When Mg₃CuGa₃ (C2/m) is calculated with DFT-r2SCAN, the DOS at E_F is 0.31 per eV per atom.